Simulation summary

zincite (ZnO), Sb_{Zn} center, direction-averaged, q = +1, n_def = 1e20 cm⁻³, carrier-phonon scattering not included by HSE06 (partly with r2SCAN force constants) + T-matrix and Boltzmann transport (remark: the same calculation in r2SCAN missed its lab check on dopants that give free carriers; the defect's scattering is probably a little low) => reduction of the lattice thermal conductivity at 300 K 58 %, added thermal resistivity at 300 K 25 m K/kW
ZnInGaO4 (R3m), B at the Zn position, ordered cell, q = +1, no phonon-electron scattering, n_def = 1e20 cm⁻³, isotropic average by PBEsol (partly with r2SCAN force constants) + T-matrix and Boltzmann transport (remark: the same calculation in r2SCAN missed its lab check on dopants that give free carriers; the defect's scattering is probably a little low; the real, disordered material conducts heat much less well; probably a little high, from the phonon mesh) => reduction of the lattice thermal conductivity at 300 K 20 %, added thermal resistivity at 300 K 11 m K/kW
diamond cubic Si (Fd-3m), Al_{i} center, q = +1, defect density 1×10²⁰ cm⁻³, without phonon-carrier scattering by PBEsol (partly with r2SCAN force constants) + T-matrix and Boltzmann transport (remark: the same calculation in r2SCAN missed its lab check on dopants that give free carriers; from a small supercell, whose images affect the defect strongly) => reduction of the lattice thermal conductivity at 300 K 33 %, added thermal resistivity at 300 K 3.7 m K/kW
zinc-blende GeSi (F-43m), Sb on Si's site, ordered model, charge +1, no free-carrier scattering, 1e20 defects/cm³ by HSE06 (partly with r2SCAN force constants) + T-matrix and Boltzmann transport (remark: the same calculation in r2SCAN missed its lab check on dopants that give free carriers; the real, disordered material conducts heat much less well) => reduction of the lattice thermal conductivity at 300 K 58 %, added thermal resistivity at 300 K 10 m K/kW
β-Si3N4 (P63/m), Li on Si's site, charge -3, no free-carrier scattering, 1e20 defects/cm³, averaged over directions by r2SCAN + T-matrix and Boltzmann transport (remark: this method missed its lab check on dopants that give free carriers; the defect's scattering is probably a little low; this method makes the pure crystal's conductivity far too high; a defect's relative effect may be much too large) => reduction of the lattice thermal conductivity at 300 K 48 %
4H-SiC, H_{i} center, 4H polytype, -1 charge state, defect concentration 1×10²⁰ cm⁻³, free-carrier scattering neglected, directionally averaged by r2SCAN + T-matrix and Boltzmann transport (remark: this method missed its lab check on dopants that give free carriers; the defect's scattering is probably a little low) => reduction of the lattice thermal conductivity at 300 K 37 %, added thermal resistivity at 300 K 1.3 m K/kW
zinc-blende InP, C_{In} center, q = 0, 1 unpaired e⁻, off-site C, n_def = 1 × 10²⁰ cm⁻³ by HSE06 (partly with r2SCAN force constants) + T-matrix and Boltzmann transport (remark: the same calculation in r2SCAN missed its lab check; leaves out scattering by the defect's spin or reorientation) => reduction of the lattice thermal conductivity at 300 K 67 %, added thermal resistivity at 300 K 29 m K/kW
zinc-blende AlP, W_{Al} center, q = +1, S = 2/2, without phonon–carrier scattering, n_def = 1×10²⁰ cm⁻³ by HSE06 (partly with r2SCAN force constants) + T-matrix and Boltzmann transport (remark: the same calculation in r2SCAN missed its lab check on dopants that give free carriers; the defect's scattering is probably a little low; leaves out scattering by the defect's spin or reorientation) => reduction of the lattice thermal conductivity at 300 K 65 %, added thermal resistivity at 300 K 18 m K/kW
cubic diamond (C), F_{C} center, neutral charge state, 1 unpaired electron, defect concentration 1 × 10²⁰ cm⁻³ by HSE06 (partly with r2SCAN force constants) + T-matrix and Boltzmann transport (remark: the same calculation in r2SCAN missed its lab check; leaves out scattering by the defect's spin or reorientation; from a small supercell, whose images affect the defect strongly) => reduction of the lattice thermal conductivity at 300 K 72 %, added thermal resistivity at 300 K 1.0 m K/kW
sapphire (Al2O3), Ga_{Al} center, defect charge -2, Ga in a relaxed off-site position, scattering by free carriers excluded, 1e20 defects per cm³, mean over crystal directions by HSE06 (partly with r2SCAN force constants) + T-matrix and Boltzmann transport (remark: the same calculation in r2SCAN missed its lab check on dopants that give free carriers; the defect's scattering is probably a little low; may not be converged in the phonon mesh) => reduction of the lattice thermal conductivity at 300 K 31 %, added thermal resistivity at 300 K 12 m K/kW
rock-salt MgO, Se_{O} center, uncharged defects, concentration 1×10^20 cm^-3 by PBEsol (partly with r2SCAN force constants) + T-matrix and Boltzmann transport (remark: the same calculation in r2SCAN missed its lab check) => reduction of the lattice thermal conductivity at 300 K 32 %, added thermal resistivity at 300 K 8.6 m K/kW
2H-AlN, C_{N} center, direction-averaged, q = -1, n_def = 1e20 cm⁻³, carrier-phonon scattering not included by HSE06 (partly with r2SCAN force constants) + T-matrix and Boltzmann transport (remark: the same calculation in r2SCAN missed its lab check on dopants that give free carriers; the defect's scattering is probably a little low; the change in the bonds probably reaches beyond the atoms calculated) => reduction of the lattice thermal conductivity at 300 K 12 %, added thermal resistivity at 300 K 0.40 m K/kW
beta-Ga2O3 (C2/m), C on O's site, threefold (two tetrahedral Ga neighbors) O site, neutral, C relaxed off the site, 1e20 defects/cm³, averaged over directions by HSE06 (partly with r2SCAN force constants) + T-matrix and Boltzmann transport (remark: the same calculation in r2SCAN missed its lab check; probably a little high, from the phonon mesh) => reduction of the lattice thermal conductivity at 300 K 10 %, added thermal resistivity at 300 K 6.8 m K/kW
zinc-blende BP, H_{P} center, 1 x 10^20 uncharged defects per cm³, hydrogen relaxed away from the ideal site by r2SCAN + T-matrix and Boltzmann transport (remark: this method missed its lab check) => reduction of the lattice thermal conductivity at 300 K 68 %, added thermal resistivity at 300 K 4.4 m K/kW
zinc-blende InAs, H_{As} center, q = +2, H relaxed into a vacancy–H_i-like complex, phonon–electron scattering omitted, n_def = 1 × 10^20 cm^-3 by r2SCAN + T-matrix and Boltzmann transport (remark: this method missed its lab check on dopants that give free carriers; the defect's scattering is probably a little low; the host's gap nearly or wholly closes in this functional) => reduction of the lattice thermal conductivity at 300 K 65 %, added thermal resistivity at 300 K 77 m K/kW
diamond-cubic Ge (Fd-3m), Si_{i} center, uncharged defects, concentration 1×10^20 cm^-3 by PBEsol (partly with r2SCAN force constants) + T-matrix and Boltzmann transport (remark: the same calculation in r2SCAN missed its lab check; from a small supercell, whose images affect the defect strongly; the host's gap nearly or wholly closes in this functional) => reduction of the lattice thermal conductivity at 300 K 44 %, added thermal resistivity at 300 K 16 m K/kW